Task: estimate the r²SCAN result for Pt6Mn5Cu in C2/m (remark: not the ground state).
Answer: atomic volume 14.9 Å^3/atom

Task: estimate the PET-OMAD-S (machine-learned potential) result for NbW4PtAl2 in Pm.
Answer: atomic volume 15.5 Å^3/atom

Task: estimate the BLYP+D3(BJ) result for CSe2 in Pnma.
Answer: atomic volume 27.5 Å^3/atom

Q: What does MACE-MPA-0 (machine-learned potential) give for MnFeCo4Ga2 in R3m (+1.2% isotropic strain within the (11-20) plane)?
A: The atomic volume is 12.1 Å^3/atom.

Task: estimate the rVV10 result for TiNi2Zn in P4/mmm.
Answer: atomic volume 13.1 Å^3/atom

Task: estimate the rev-vdW-DF2 result for Ag2BiSbS2Cl4 in Amm2.
Answer: atomic volume 23.6 Å^3/atom

Task: estimate the r²SCAN result for Cu2CdSiTe4 in Ama2.
Answer: atomic volume 28.1 Å^3/atom

Q: What does OFR2 give for Pt2Ni3B2 in C2/m?
A: The atomic volume is 10.4 Å^3/atom.